Computed values

Bi₁₂MoO₂₀ (I23, #197) / r2SCAN+rVV10 / total magnetic moment per atom: 0.00 μB/atom
V5Ru (Cmmm) / r2SCAN meta-GGA / total magnetic moment per atom: 0.00 μB/atom
Tl₂Mg₁₂Cd₄InAlSe₁₈ (Pm, #6) / r2SCAN meta-GGA / bulk modulus B0: 45 GPa
Cu₃B₂O₆ (Cmmm, #65) / r2SCAN+U+rVV10 / ρ: 4.75 g/cm^3 / formation energy ΔEcp relative to the most competing phases: 53 meV per atom